First-principles data

| crystal | symmetry | case | functional | result |
|---|---|---|---|---|
| Lu3RhO | R-3c | - | PBEsol+DMFT | maximum dynamically screened moment of a d shell in the paramagnetic state 0.030 Bohr magnetons; largest instantaneous d-shell magnetic moment 1.219 Bohr magnetons; quasiparticle mass enhancement factor m*/m_b 1.013 |
| FeNi2 | Pnma | - | PBEsol+DMFT | maximum dynamically screened moment of a d shell in the paramagnetic state 2.307 Bohr magnetons; largest instantaneous d-shell magnetic moment 2.618 Bohr magnetons |
| FeS | P6_3/mmc | lattice fixed to that of VS | PBEsol+DMFT | maximum dynamically screened moment of a d shell in the paramagnetic state 1.984 Bohr magnetons; largest instantaneous d-shell magnetic moment 2.451 Bohr magnetons; quasiparticle mass enhancement factor m*/m_b 3.956 |
| Pt4Ni5 | I4/mmm | -0.8% biaxial strain in the (001) plane | PBEsol+DMFT | maximum dynamically screened moment of a d shell in the paramagnetic state 0.340 Bohr magnetons; largest instantaneous d-shell magnetic moment 1.060 Bohr magnetons; quasiparticle mass enhancement factor m*/m_b 1.729 |
| MnRhCoAl | F-43m | - | PBEsol+DMFT | maximum dynamically screened moment of a d shell in the paramagnetic state 3.602 Bohr magnetons; largest instantaneous d-shell magnetic moment 3.761 Bohr magnetons |
| RhCu3Pd2 | P4/mmm | - | PBEsol+DMFT | maximum dynamically screened moment of a d shell in the paramagnetic state 0.327 Bohr magnetons; largest instantaneous d-shell magnetic moment 1.230 Bohr magnetons; quasiparticle mass enhancement factor m*/m_b 1.241 |
| ScHf2Fe9 | R-3m | ε_biax = +4.5% in the (0001) plane, all other strains zero | PBEsol+DMFT | maximum dynamically screened moment of a d shell in the paramagnetic state 1.513 Bohr magnetons; largest instantaneous d-shell magnetic moment 2.240 Bohr magnetons; quasiparticle mass enhancement factor m*/m_b 2.833 |
| IrCo2Ni8 | C2/m | ε_[010] = -2%, uniaxial | PBEsol+DMFT | maximum dynamically screened moment of a d shell in the paramagnetic state 1.183 Bohr magnetons; largest instantaneous d-shell magnetic moment 1.726 Bohr magnetons; quasiparticle mass enhancement factor m*/m_b 2.342 |
| RuPt2AgAl4 | R-3m | - | PBEsol+DMFT | maximum dynamically screened moment of a d shell in the paramagnetic state 0.048 Bohr magnetons; largest instantaneous d-shell magnetic moment 1.366 Bohr magnetons; quasiparticle mass enhancement factor m*/m_b 1.042 |
| CoFe3Ni4 | P4/mmm | - | PBEsol+DMFT | maximum dynamically screened moment of a d shell in the paramagnetic state 2.241 Bohr magnetons; largest instantaneous d-shell magnetic moment 2.595 Bohr magnetons |
| WMn2AlB4 | Pmmm | - | PBEsol+DMFT | maximum dynamically screened moment of a d shell in the paramagnetic state 1.068 Bohr magnetons; largest instantaneous d-shell magnetic moment 2.141 Bohr magnetons; quasiparticle mass enhancement factor m*/m_b 2.580 |
| Pd2AgCu2In | P-6m2 | on the lattice of Ni2AgCu2In | PBEsol+DMFT | maximum dynamically screened moment of a d shell in the paramagnetic state 0.016 Bohr magnetons; largest instantaneous d-shell magnetic moment 0.637 Bohr magnetons; quasiparticle mass enhancement factor m*/m_b 1.009 |